According to r2SCAN, Reuss's bound at 300 K, calcium palladium aluminum silicide (CaPdAlSi₂) [I4̄m2] has a Reuss bulk modulus at 300 K by r2SCAN of 94.6 GPa.

At the r2SCAN, Reuss's bound at 300 K level, NaSrCu [P-3m1] shows a Reuss bulk modulus at 300 K by r2SCAN of 11.0 GPa.

According to r2SCAN, Reuss's bound at 300 K, lutetium molybdenum oxide (LuMoO₄) [C2/c] has a Reuss bulk modulus at 300 K by r2SCAN of 163.4 GPa.

According to r2SCAN, Reuss's bound at 300 K, the Ta-Mo compound TaMo [Pm3̄m] has a Reuss bulk modulus at 300 K by r2SCAN of 233.8 GPa.

According to r2SCAN, Reuss's bound at 300 K, the Gd-Ni compound Gd₂Ni₇ [R3̄m] has a Reuss bulk modulus at 300 K by r2SCAN of 138.5 GPa.

At the r2SCAN, Reuss's bound at 300 K level, hafnium zirconium carbide (HfZr₄C₄) [I4/m] shows a Reuss bulk modulus at 300 K by r2SCAN of 185.2 GPa.

According to r2SCAN, Reuss's bound at 300 K, lithium vanadium oxide (Li₆V₂O₇) [P1̄] has a Reuss bulk modulus at 300 K by r2SCAN of 100.1 GPa.

According to r2SCAN, Reuss's bound at 300 K, BaZnO₂ (barium zinc oxide) [P3₁21] has a Reuss bulk modulus at 300 K by r2SCAN of 89.0 GPa.

According to r2SCAN+rVV10, Reuss's bound at 300 K, MgB₄ (magnesium tetraboride) [Pnma] has a Reuss bulk modulus at 300 K by r2SCAN of 156.1 GPa.

At the r2SCAN+rVV10, Reuss's bound at 300 K level, NaSn4Se5 [I4/m] shows a Reuss bulk modulus at 300 K by r2SCAN of 44.5 GPa.

According to r2SCAN, Reuss's bound at 300 K, palladium boride (Pd₂B) [Pnnm] has a Reuss bulk modulus at 300 K by r2SCAN of 173.8 GPa.

At the r2SCAN, Reuss's bound at 300 K level, La2RuRh4B4 [Fmmm] shows a Reuss bulk modulus at 300 K by r2SCAN of 183.1 GPa.